When Cd2Mg3S2Te3 (space group R3m) is calculated with DFT (PBEsol), the wavenumber of the lowest-lying optical phonon at the Brillouin zone centre (negative if imaginary) is 21.61 1/cm.
When cubic CoCa4 (space group Pm-3m) is calculated with PET-OMat-S (machine-learned potential), the wavenumber of the lowest-lying optical phonon at the Brillouin zone centre (negative if imaginary) is 68.88 1/cm.
When HfRu2B2 (space group I4/mmm) (at 12 GPa) is calculated with DFT (PBEsol), the wavenumber of the lowest-lying optical phonon at the Brillouin zone centre (negative if imaginary) is 136.3 1/cm.
We ran hybrid DFT (HSE06) on monoclinic Al8P5Sb3 (space group Pm) (biaxially strained by +2.25% in the (010) plane, cell otherwise fixed) and found that its wavenumber of the lowest-lying optical phonon at the Brillouin zone centre (negative if imaginary) is 53.42 1/cm.